* RhSi$_{4}$P$_{4}$ in P1, No. 1: DFT-r2SCAN elastic constant (C44) 46.3 GPa, elastic constant (C55) 35.7 GPa, elastic constant (C66) 61.5 GPa, elastic constant (C14) 2.8 GPa, elastic constant (C15) -5.5 GPa, elastic constant (C16) 0.4 GPa
* Ba$_{6}$Ag$_{5}$ in Immm, No. 71: DFT-r2SCAN interband ε2 (0.5 eV) 44, interband ε2 (0.75 eV) 26, interband ε2 (1 eV) 15, interband ε2 (1.25 eV) 11, interband ε2 (1.5 eV) 6.9, interband ε2 (2 eV) 3.3
* Ca$_{8}$Mg$_{2}$Pt in C2/m, No. 12: DFT-r2SCAN (remark: metallic, and in good metals electrons carry most of the heat) bulk over shear modulus 2.37, longitudinal sound speed 3.86 km/s, transverse sound speed 2.01 km/s, mean sound speed 2.25 km/s, Debye temperature 206 K, minimum lattice thermal conductivity 0.42 W/(m K)
* ZrMn$_{5}$Ga$_{7}$ in Imm2, No. 44: DFT-r2SCAN largest spin moment within a sphere 3.12 μB
* In$_{2}$VTe$_{4}$ in P$\bar{3}$m1, No. 164: r2SCAN+rVV10 field gradient Vzz (In) -8.61 ×10²¹ V/m², field gradient's asymmetry (In) 0.00, quadrupole coupling size (In) 161 MHz, highest NQR line (In) 26.8 MHz, field gradient Vzz (V) 2.06 ×10²¹ V/m², field gradient's asymmetry (V) 0.00
* C$_{10}$H$_{8}$N$_{6}$O$_{4}$Tl$_{2}$ in P2$_{1}$/c, No. 14: r2SCAN+rVV10 energy above hull 363 meV/atom, cohesive energy 4.80 eV/atom, density 3.42 g/cm³, formation energy with spin-orbit coupling -0.103 eV/atom
* Li$_{2}$MnSiS$_{4}$ in Pna2$_{1}$, No. 33: DFT-r2SCAN distance to the next valence band of its spin 0.00 eV
* NbRh$_{3}$Al$_{2}$ in P4/mmm, No. 123: DFT-r2SCAN reflectance (450 nm) 49 %, reflectance (550 nm) 57 %, reflectance (633 nm) 53 %, reflectance (650 nm) 53 %
* CsRb$_{2}$PuF$_{6}$ in P2$_{1}$/c, No. 14: r2SCAN+U formation energy -3.41 eV/atom
* NiPd$_{2}$Zn in I4/mmm, No. 139: DFT-r2SCAN resistivity times mean free path along worst axis 10.4 ×10⁻¹⁶ Ω m², spin polarisation of current 63 %
* LiTl2MnBr6 in P21/c: r2SCAN+U+rVV10 mean Bader basin volume (Li) 3.9 Å³, mean Bader basin volume (Tl) 30.4 Å³, mean Bader basin volume (Mn) 10.9 Å³, mean Bader basin volume (Br) 34.1 Å³
* LaZn$_{3}$Sb$_{3}$ in P6$_{3}$/mmc, No. 194: r2SCAN+rVV10 volume 27.0 Å³/atom